thermal ALD of NiSi on Ni/Si-terminated NiSi(111) from Ni(dmap)2, then Si2Cl6, then H2, doses: 10 Pa for 2 s then 100 Pa for 10 s then 100 Pa for 10 s, with 5 s purges, dmap: 1-dimethylamino-2-propoxide by a mean-field microkinetic model on r2SCAN+rVV10//rev-vdW-DF2 (worse than guessing on published processes) (remark: this model missed its lab check; the precursor already loosens a ligand as it lands; the model has no sink for the precursor's carbon, so any that stays limits growth; saturation is unsure, as dense layers rebuild the surface; no growth of NiSi, with solid C favoured; that may be false, as this functional puts deposition too far uphill) → net Ni growth per cycle (200 °C) 0.014 atoms/nm²